First-principles data

| Crystal | Symmetry | System | Functional | Remark | Result |
|---|---|---|---|---|---|
| Ba4LaO5 | I4/m | - | r2SCAN, with independent particles | - | k (film, λ = 365 nm) 0.04; n (film, λ = 365 nm) 1.97 |
| BaGeWO6 | P312 | - | DFT-r2SCAN | - | maximum phonon frequency ω$_{max}$ at the Gamma point (no NAC) 808 cm-1; Raman scattering efficiency of the strongest peak in the 120–400 cm⁻¹ range 66.3 10⁻⁹ per cm and steradian; integrated intensity of the strongest Raman peak between 120 and 400 cm⁻¹ relative to the whole spectrum 10 %; total Raman dS/dΩ (non-LO modes, 120–400 cm⁻¹) 214.4 10⁻⁹ per cm and steradian |
| Ga2SiTe | I-42d | - | r2SCANh | without LO-TO splitting | highest Γ-point phonon frequency 413 cm-1 |
| Pb$_{2}$Ti$_{3}$O$_{8}$ | Cmc2$_{1}$ | - | DFT-r2SCAN | - | calculated bandgap 2.8 eV |
| Ga$_{2}$Te$_{3}$ | Cc | - | DFT-r2SCAN | - | B$_{0}$ 27 GPa |
| ZrVAs | I4/mmm | - | DFT-r2SCAN | - | mean atomic volume 17 Å³ per atom |
| CdSnSbP(110) surface | Cc | - | DFT-r2SCAN | may be polar | surface energy 0.5 J/m2 |
| GdRhTe | F$\bar{4}$3m | - | DFT-r2SCAN | - | phonon MFP at 50% of cumulative κ$_{L}$ at 300 K from the Boltzmann transport equation with r2SCAN 18.9 nm; τ$_{4ph}$⁻¹/τ$_{tot}$⁻¹ for heat-carrying modes (r2SCAN-BTE, T = 300 K) 14.7 % |
| CuIn$_{3}$P$_{2}$Te$_{2}$ | P$\bar{4}$m2 | - | DFT-HSE06 | - | calculated bandgap 0.8 eV |
| V$_{4}$W$_{3}$Al | Pmmm | - | DFT-r2SCAN | - | mean atomic volume 14 Å³ per atom |
| RbNaO | P4/nmm | - | DFT-HSE06 | - | calculated minimum direct band gap 3.93 eV |
| ZrMoN$_{2}$ | P6$_{3}$/mmc | temperature: 300 | DFT-r2SCAN | - | τ$_{4ph}$⁻¹/τ$_{tot}$⁻¹ for heat-carrying modes (r2SCAN-BTE, T = 300 K) 7.0 %; phonon MFP at 50% of cumulative κ$_{L}$ at 300 K from the Boltzmann transport equation with r2SCAN 32.6 nm |